| compound | symmetry | system | theory | remark | CBM depth below vacuum [eV] |
|---|---|---|---|---|---|
| orthorhombic BaYNO(1 1 0) surface | No. 29 | 10.9 Å film | HLE17 | - | 1.1 |
| rhombohedral LaFeO<sub>3</sub>(11-20) surface | No. 167 | 10.9 Å film | HSE06 hybrid DFT | doubtful | 3.6 |
| orthorhombic In<sub>2</sub>BPAs<sub>2</sub>(1 0 0) surface | No. 44 | 7.6 Å film | r2SCAN meta-GGA | - | 4.4 |
| monoclinic Mg<sub>2</sub>V<sub>3</sub>O<sub>8</sub>(1 0 0) surface | No. 12 | 9.8 Å film | HISS | doubtful: this k-mesh is coarse for a metal | 2.3 |
| CuTa2O6 | P-1 | (100) surface, 14.6 Å film | r²SCAN+rVV10 | not the ground state | 5.1 |
| Sr2YSbO6 | R-3 | (11-20) surface, 8.8 Å film | r2SCAN meta-GGA | - | 3.0 |
| trigonal In<sub>2</sub>GaNSb<sub>2</sub>(11-20) surface | No. 156 | 10.3 Å film | HSE06 hybrid DFT | doubtful: this k-mesh is coarse for a metal | 4.5 |
| monoclinic Pt<sub>3</sub>SeS<sub>5</sub> | No. 8 | freestanding sheet, 1 layer | r²SCAN+rVV10 | doubtful | 4.4 |
| rhombohedral ScIn<sub>3</sub>GaN<sub>5</sub>(11-20) surface | No. 160 | 3.4 Å film | HISS | - | 3.0 |
| vacancy-ordered double perovskite rubidium hexaiodopalladate(111) surface | - | 12.8 Å film | rev-vdW-DF2 | - | 5.3 |
| LiLuTe2 | R-3m | (11-20) surface, 18.9 Å film | DFT (PBEsol) | - | 3.9 |
| AgHg2InS4 | Cm | (010) surface, 8.2 Å film | r2SCAN meta-GGA | - | 4.3 |
| tetragonal Cs<sub>2</sub>SbOF<sub>5</sub>(1 0 0) surface | No. 107 | 9.5 Å film | DFT (PBEsol) | - | 3.0 |
| CaBi<sub>2</sub>S<sub>4</sub> | - | freestanding sheet | r²SCAN+D3(BJ)-ATM | - | 4.7 |
| LaInOSe2 | Aem2 | (110) surface, 7.9 Å film | HISS | - | 3.6 |
| NaCl-type RaO(1 1 0) surface | - | 22.1 Å film | HSE06 hybrid DFT | - | 1.0 |
| SrThBr6 | Pmma | sheet, 2 layers | HLE17 | - | 6.7 |
| rhombohedral CaHgBr<sub>2</sub>(11-20) surface | No. 166 | 6.2 Å film | HSE06 hybrid DFT | - | 2.0 |
| ZrS<sub>2</sub>I<sub>2</sub> | - | bromine-on-iodine substitution (Br<sub>I</sub>) in a sheet, 1 in 12 | DFT (PBEsol) | - | 4.6 |
| Ga2AlN2P | Imm2 | (100) surface, 6.8 Å film | PBEsol+D3(BJ) | - | 3.7 |
| monoclinic In<sub>3</sub>P<sub>2</sub>As(0 1 0) surface | No. 9 | 18.9 Å film | HSE06 hybrid DFT | - | 4.0 |
| monoclinic CaBiBS<sub>4</sub> | No. 12 | freestanding sheet, 1 layer | DFT-LDA | - | 4.0 |
| YPSe<sub>4</sub> | - | freestanding sheet | HISS+SOC | - | 4.2 |
| tetragonal Cs<sub>2</sub>SnBr<sub>4</sub>I<sub>2</sub>(1 0 0) surface | No. 139 | 11.9 Å film | DFT (PBEsol) | - | 5.3 |